Simulation summary

Within SCAN+rVV10, La₂OS₂ [#72] is found to have a calculated band gap Eg of 1.4 eV. Within PBEsol, intermetallic MnCoAl [#129] is found to have a density of states within about 0.2 eV of the Fermi energy of 0.837 states/eV per atom, a near-EF spin polarization of -31.67 %, a modulus of rigidity (Hill average) of 121.6 GPa, an E_VRH of 304.9 GPa, an elastic stiffness constant C11 of 340.7 GPa and an elastic stiffness constant C12 of 122.5 GPa. intermetallic IrNi₂Cu [#123] was studied in r2SCAN, where its unit cell dimension a equals 2.618 Å, its lattice parameter c equals 6.839 Å, its mass density equals 13.22 g/cc, its mean nearest-neighbor separation equals 2.505 Å and its average distance d_avg from Ir to the 12 nearest atoms equals 2.573 Å. LiGaC [F-43m] was studied in SCAN, where its mean atomic volume equals 10 Å³ per atom. Within SevenNet-l3i5 (machine-learned potential), CuSnAsSe [#160] (remark: without LO-TO splitting) is found to have a highest phonon wavenumber at q = 0 (without LO–TO splitting) of 216 1/cm. Within N12-SX, ordered SrGe₂Sb₁.₅As₀.₅ [#8] (lattice fixed to that of Sr₂Sn₄Sb₃As) is found to have a calculated band gap Eg of 0.2 eV. Within r2SCAN, SrGeN₂ [#122] is found to have a unit cell dimension a of 5.657 Å, a lattice parameter c of 7.192 Å, a mass density of 5.433 g/cc and a mean nearest-neighbor separation of 2.057 Å. barium bismuth oxide (BaBi₂O₄) [#12] (under 3 GPa) was studied in HSE06+D3(BJ), where its calculated smallest direct gap equals 3.560 eV. Lu₄CS₃ [#139] was studied in PET-OMAD-S (machine-learned potential), where its modulus of rigidity (Hill average) equals 52.76 GPa, its E_VRH equals 134.6 GPa, its elastic stiffness constant C11 equals 238.4 GPa, its elastic stiffness constant C12 equals 32.79 GPa, its elastic stiffness constant C13 equals 36.89 GPa and its elastic stiffness constant C33 equals 212.2 GPa. Within HSE06, strontium palladium arsenide (Sr₃PdAs₄) [#71] is found to have a lowest ω_opt(Γ) (< 0 if imaginary) of 39.21 1/cm. barium indium oxide (Ba₃In₂O₆) [#139] (+1% isotropic strain within the (110) plane) was studied in r2SCAN, where its static dielectric constant equals 24. Ti2BP [P63/mmc] was studied in LDA, where its ΔHf equals -0.9 eV/atom.